crystal & symmetry & case & experimental value & functional & remark & result \\
\hline
NpSn3 & P4/mmm, No. 123 & (100)-plane biaxial strain: +1% & unstrained NpSn3 (Pm-3m): band gap 0 eV (a metal, no gap) & r2SCAN meta-GGA & - & calculated E_gap 0.00 eV \\
Mg5PdIn2 & I4/mmm, No. 139 & +1% biaxial strain parallel to (001), zero out-of-plane strain & - & mBEEF & - & energy difference ΔE with respect to the unstrained lattice 1.310 meV atom⁻¹; avg. in-plane stress (+ = tension) 1.295 GPa \\
ScAlCl6 & - & 2D sheet, biaxial in-plane strain ε = +1.5% & - & SCAN & - & electron affinity (EA) 4.15 eV \\
K2GeBr6 & I4/m & - & - & HSE06 hybrid DFT & - & E_f -1.21 eV per atom \\
scandium niobate & Cmmm, No. 65 & - & - & r2SCAN meta-GGA & - & E_f -3.25 eV per atom \\
C2H2N6O4 & P2_1/c, No. 14 & under 4 GPa & - & PBEsol+D3(BJ) & doubtful & hole effective mass (harmonic mean over directions) 5.542 m₀ \\
Ru3Ir2NiAl2 & P4/mmm, No. 123 & - & - & DFT (PBEsol) & - & E_f -0.29 eV per atom \\
BaLuCuNiO5 & P4mm, No. 99 & - & - & rSCAN & doubtful: it includes the strain energy of another functional's geometry & E_f -2.21 eV per atom \\